Formula, System, Functional, Remark, "G_rel of the 2nd TS (H transfer, 25 °C, reference: reactants at infinite separation) [kJ/mol]", Gibbs free energy of TS3 (Si-O bond cleavage) relative to the separated reactants at 25 °C [kJ/mol]
"reaction in water in which HF, acting with H3PO4, cleaves the Si–O bond of a Si(OH)F2-OSiH3 cluster used to model SiO2", "3 further explicit waters, etchant at 1 mol/L, its parts already together, associative path", r2SCAN-D4/SMD//B3LYP-D4, "this method missed its lab check; in ωB97M-V/SMD it lies below a neighboring minimum, so is no barrier from that side", 29.5, 32.2
aqueous cleavage of the Si-O bond of SiF2-O in the ring SiF2O(SiH2O)4 (a cluster model of SiO2) by HF with H3O⁺, "3 further explicit waters, etchant at 1 mol/L, its parts already together, associative path", r2SCAN-D4/SMD//B3LYP-D4, "this method missed its lab check; in ωB97M-V/SMD it lies below a neighboring minimum, so is no barrier from that side", 37.0, 49.5